DFT results

a Co1 Cu1 In1 Sc1(110) slab (F-43m, cubic) (6.6 Å film) was studied in N12, where its electron work function equals 3.7 eV.
Within PBEsol, an Al3 Fe2 Ru1(110) slab (P4/mmm, tetragonal) (6.2 Å film) is found to have an electron work function of 4.8 eV.
Within MVS, an Au3 In3 Sn1(10-11) slab (R-3, rhombohedral) (13.1 Å film) is found to have an electron work function of 4.3 eV.
a Po1 Ti1(10-10) slab (P6_3/mmc, hexagonal) (12.9 Å film) was studied in N12, where its electron work function equals 3.6 eV.